According to DFT-r2SCAN, CaCu3Ge4O12 in Im-3 has a number of electrons in occupied 2p states per O atom of 5.1 and a centre of gravity of the occupied O 2p states with respect to the top of the valence band of -3.55 eV. At the DFT-r2SCAN level, Yb₄Mg₄Fe₃H₂₂ in P4̄3m, #215 shows a number of electrons in occupied 5d states per Yb atom of 1.8, an ytterbium 5d band centre (filled states only, Fermi level at zero) of -5.60 eV, a number of electrons in occupied 4f states per Yb atom of 13.8, an ytterbium 4f band centre (filled states only, Fermi level at zero) of -0.17 eV, a number of electrons in occupied 3d states per Fe atom of 7.2 and an iron 3d band centre (filled states only, Fermi level at zero) of -2.83 eV. At the DFT-r2SCAN level, Ca2Pt3GaSi4 in P-4m2 shows a number of electrons in occupied 5d states per Pt atom of 9.0, a platinum 5d band centre (filled states only, Fermi level at zero) of -4.37 eV, a number of electrons in occupied 4s states per Ga atom of 1.1, a gallium 4s band centre (filled states only, Fermi level at zero) of -7.50 eV, a number of electrons in occupied 4p states per Ga atom of 2.4 and a gallium 4p band centre (filled states only, Fermi level at zero) of -4.56 eV. According to DFT-r2SCAN, AgHgSF in Pmma has a number of electrons in occupied 4d states per Ag atom of 9.8, a centre of gravity of the occupied Ag 4d states with respect to the top of the valence band of -2.44 eV, a number of electrons in occupied 5d states per Hg atom of 9.9, a centre of gravity of the occupied Hg 5d states with respect to the top of the valence band of -6.73 eV, a number of electrons in occupied 3p states per S atom of 4.8 and a centre of gravity of the occupied S 3p states with respect to the top of the valence band of -3.53 eV. According to DFT-r2SCAN, ScAg5Zn6 in Immm has a number of electrons in occupied 3d states per Sc atom of 2.3, a scandium 3d band centre (filled states only, Fermi level at zero) of -1.91 eV, a number of electrons in occupied 4d states per Ag atom of 9.8, a silver 4d band centre (filled states only, Fermi level at zero) of -5.45 eV, a number of electrons in occupied 3d states per Zn atom of 10 and a zinc 3d band centre (filled states only, Fermi level at zero) of -7.77 eV. At the r2SCAN+rVV10 level, C₁₆H₁₂FNO₃ in P1̄, #2 shows a number of electrons in occupied 2p states per C atom of 2.7, a centre of gravity of the occupied C 2p states with respect to the top of the valence band of -5.13 eV, a number of electrons in occupied 1s states per H atom of 0.6, a centre of gravity of the occupied H 1s states with respect to the top of the valence band of -6.11 eV, a number of electrons in occupied 2p states per O atom of 4.6 and a centre of gravity of the occupied O 2p states with respect to the top of the valence band of -3.94 eV. According to DFT-r2SCAN, V₁₀Mo in C2/m, #12 has a number of electrons in occupied 3d states per V atom of 4.0, a vanadium 3d band centre (filled states only, Fermi level at zero) of -1.44 eV, a number of electrons in occupied 4d states per Mo atom of 5.5 and a molybdenum 4d band centre (filled states only, Fermi level at zero) of -2.19 eV. At the DFT-r2SCAN level, ScRhIrIn in F4̄3m, #216 shows a number of electrons in occupied 3d states per Sc atom of 1.8, a scandium 3d band centre (filled states only, Fermi level at zero) of -2.90 eV, a number of electrons in occupied 4d states per Rh atom of 8.4, a rhodium 4d band centre (filled states only, Fermi level at zero) of -2.76 eV, a number of electrons in occupied 5d states per Ir atom of 8.1 and an iridium 5d band centre (filled states only, Fermi level at zero) of -2.89 eV. According to DFT-r2SCAN, Rb₂XeF₈ in Imm2, #44 has a number of electrons in occupied 4p states per Rb atom of 6.0, a centre of gravity of the occupied Rb 4p states with respect to the top of the valence band of -7.13 eV, a number of electrons in occupied 5p states per Xe atom of 2.2, a centre of gravity of the occupied Xe 5p states with respect to the top of the valence band of -6.78 eV, a number of electrons in occupied 2p states per F atom of 5.5 and a centre of gravity of the occupied F 2p states with respect to the top of the valence band of -1.99 eV. At the DFT-r2SCAN level, CaAu₂Zn in R3̄m, #166 shows a number of electrons in occupied 5d states per Au atom of 9.8, a gold 5d band centre (filled states only, Fermi level at zero) of -4.83 eV, a number of electrons in occupied 3d states per Zn atom of 10 and a zinc 3d band centre (filled states only, Fermi level at zero) of -7.67 eV. At the DFT-r2SCAN level, La3Ru4Sn13 in Pm-3n shows a number of electrons in occupied 5s states per Sn atom of 1.4, a tin 5s band centre (filled states only, Fermi level at zero) of -7.20 eV, a number of electrons in occupied 5p states per Sn atom of 2.4 and a tin 5p band centre (filled states only, Fermi level at zero) of -2.88 eV. At the DFT-r2SCAN level, La2Ni4Sn3Ge in P-4m2 shows a number of electrons in occupied 4p states per Ge atom of 2.9 and a germanium 4p band centre (filled states only, Fermi level at zero) of -3.07 eV. At the DFT-r2SCAN level, Hf₂Ni₂Sb in P4/mbm, #127 shows a number of electrons in occupied 5d states per Hf atom of 3.1, a hafnium 5d band centre (filled states only, Fermi level at zero) of -2.73 eV, a number of electrons in occupied 3d states per Ni atom of 8.9, a nickel 3d band centre (filled states only, Fermi level at zero) of -2.26 eV, a number of electrons in occupied 5s states per Sb atom of 1.5 and an antimony 5s band centre (filled states only, Fermi level at zero) of -10.73 eV. According to DFT-r2SCAN, LaAlSi in I4̄m2, #119 has a number of electrons in occupied 3p states per Si atom of 2.9 and a silicon 3p band centre (filled states only, Fermi level at zero) of -3.21 eV. At the r2SCAN+rVV10 level, TlAgPbCl₄ in P2₁/m, #11 shows a number of electrons in occupied 6s states per Tl atom of 1.9, a centre of gravity of the occupied Tl 6s states with respect to the top of the valence band of -3.40 eV, a number of electrons in occupied 6p states per Tl atom of 0.7, a number of electrons in occupied 4d states per Ag atom of 9.9, a centre of gravity of the occupied Ag 4d states with respect to the top of the valence band of -1.92 eV and a number of electrons in occupied 6s states per Pb atom of 2.0. According to r2SCAN+rVV10, C14H18Br2N2Pd in P-1 has a number of electrons in occupied 2p states per C atom of 2.8, a centre of gravity of the occupied C 2p states with respect to the top of the valence band of -4.99 eV, a number of electrons in occupied 4p states per Br atom of 5.5 and a centre of gravity of the occupied Br 4p states with respect to the top of the valence band of -1.36 eV. According to r2SCAN+rVV10, CsAg₂BrCl₂ in P2₁/m, #11 has a number of electrons in occupied 5p states per Cs atom of 6.0, a centre of gravity of the occupied Cs 5p states with respect to the top of the valence band of -6.84 eV, a number of electrons in occupied 4d states per Ag atom of 9.9, a centre of gravity of the occupied Ag 4d states with respect to the top of the valence band of -2.28 eV, a number of electrons in occupied 4p states per Br atom of 5.5 and a centre of gravity of the occupied Br 4p states with respect to the top of the valence band of -2.30 eV. According to DFT-r2SCAN, RbAc(SO₄)₂ in P1̄, #2 has a number of electrons in occupied 4p states per Rb atom of 6.0, a centre of gravity of the occupied Rb 4p states with respect to the top of the valence band of -7.57 eV, a number of electrons in occupied 6d states per Ac atom of 1.0, a centre of gravity of the occupied Ac 6d states with respect to the top of the valence band of -3.89 eV, a number of electrons in occupied 5f states per Ac atom of 0.4 and a centre of gravity of the occupied Ac 5f states with respect to the top of the valence band of -3.08 eV. According to DFT-r2SCAN, AgZn2Ga in Imm2 has a number of electrons in occupied 4d states per Ag atom of 9.8, a silver 4d band centre (filled states only, Fermi level at zero) of -5.77 eV, a number of electrons in occupied 3d states per Zn atom of 10, a zinc 3d band centre (filled states only, Fermi level at zero) of -8.00 eV, a number of electrons in occupied 4s states per Ga atom of 1.5 and a gallium 4s band centre (filled states only, Fermi level at zero) of -6.60 eV. According to DFT-r2SCAN, Sc₂RhGa in P4/mmm, #123 has a number of electrons in occupied 4p states per Ga atom of 2.5 and a gallium 4p band centre (filled states only, Fermi level at zero) of -2.53 eV. According to r2SCAN+U, manganous sulfite in P2₁/c, #14 has a number of electrons in occupied 3d states per Mn atom of 5.2, a centre of gravity of the occupied Mn 3d states with respect to the top of the valence band of -2.26 eV, a number of electrons in occupied 3p states per S atom of 2.1, a centre of gravity of the occupied S 3p states with respect to the top of the valence band of -5.61 eV, a number of electrons in occupied 2p states per O atom of 5.0 and a centre of gravity of the occupied O 2p states with respect to the top of the valence band of -4.12 eV. At the DFT-r2SCAN level, ScAuGe in F4̄3m, #216 shows a number of electrons in occupied 4p states per Ge atom of 3.3 and a centre of gravity of the occupied Ge 4p states with respect to the top of the valence band of -3.00 eV. According to DFT-r2SCAN, Cu₅Au₂Ge in I4/mmm, #139 has a number of electrons in occupied 4p states per Ge atom of 3.5 and a germanium 4p band centre (filled states only, Fermi level at zero) of -4.31 eV. According to DFT-r2SCAN, Y₄CuZn₂Al in R3̄m, #166 has a number of electrons in occupied 4d states per Y atom of 2.3, an yttrium 4d band centre (filled states only, Fermi level at zero) of -1.85 eV, a number of electrons in occupied 3d states per Cu atom of 9.7, a copper 3d band centre (filled states only, Fermi level at zero) of -3.10 eV, a number of electrons in occupied 3d states per Zn atom of 9.9 and a zinc 3d band centre (filled states only, Fermi level at zero) of -7.26 eV. At the DFT-r2SCAN level, dimolybdenum nitride in Pmm2, #25 shows a number of electrons in occupied 4d states per Mo atom of 4.8, a molybdenum 4d band centre (filled states only, Fermi level at zero) of -3.13 eV, a number of electrons in occupied 2p states per N atom of 4.0 and a nitrogen 2p band centre (filled states only, Fermi level at zero) of -6.31 eV. According to r2SCAN+rVV10, WMo₂Te₆ in P6̄m2, #187 has a number of electrons in occupied 5d states per W atom of 5.2, a centre of gravity of the occupied W 5d states with respect to the top of the valence band of -2.40 eV, a number of electrons in occupied 4d states per Mo atom of 5.4, a centre of gravity of the occupied Mo 4d states with respect to the top of the valence band of -2.32 eV, a number of electrons in occupied 5s states per Te atom of 1.8 and a centre of gravity of the occupied Te 5s states with respect to the top of the valence band of -11.35 eV. According to DFT-r2SCAN, Na₃Cd₂AuO₆ in C2/m, #12 has a number of electrons in occupied 4d states per Cd atom of 9.9, a centre of gravity of the occupied Cd 4d states with respect to the top of the valence band of -6.43 eV, a number of electrons in occupied 5d states per Au atom of 8.2, a centre of gravity of the occupied Au 5d states with respect to the top of the valence band of -5.33 eV, a number of electrons in occupied 2p states per O atom of 5.1 and a centre of gravity of the occupied O 2p states with respect to the top of the valence band of -2.11 eV. According to DFT-r2SCAN, CaPdSi2 in Cmcm has a number of electrons in occupied 4d states per Pd atom of 9.3, a palladium 4d band centre (filled states only, Fermi level at zero) of -4.26 eV, a number of electrons in occupied 3p states per Si atom of 3.1 and a silicon 3p band centre (filled states only, Fermi level at zero) of -3.35 eV. According to r2SCAN+rVV10, SrZrBi2 in R-3m has a number of electrons in occupied 4d states per Zr atom of 2.8, a zirconium 4d band centre (filled states only, Fermi level at zero) of -2.28 eV, a number of electrons in occupied 6s states per Bi atom of 1.7, a bismuth 6s band centre (filled states only, Fermi level at zero) of -10.82 eV, a number of electrons in occupied 6p states per Bi atom of 4.1 and a bismuth 6p band centre (filled states only, Fermi level at zero) of -2.30 eV. At the r2SCAN+rVV10 level, Cs₃Y₂PaS₆ in C2/m, #12 shows a number of electrons in occupied 5p states per Cs atom of 5.9, a cesium 5p band centre (filled states only, Fermi level at zero) of -10.65 eV, a number of electrons in occupied 4d states per Y atom of 1.8, a number of electrons in occupied 6d states per Pa atom of 2.5, a number of electrons in occupied 5f states per Pa atom of 1.8 and a protactinium 5f band centre (filled states only, Fermi level at zero) of -1.84 eV. At the DFT-r2SCAN level, Be4WO7 in F-43m shows a number of electrons in occupied 5d states per W atom of 3.0, a centre of gravity of the occupied W 5d states with respect to the top of the valence band of -4.63 eV, a number of electrons in occupied 2p states per O atom of 4.9 and a centre of gravity of the occupied O 2p states with respect to the top of the valence band of -2.93 eV. According to DFT-r2SCAN, HfMnRuPt in F4̄3m, #216 has a number of electrons in occupied 5d states per Pt atom of 8.9 and a platinum 5d band centre (filled states only, Fermi level at zero) of -4.58 eV.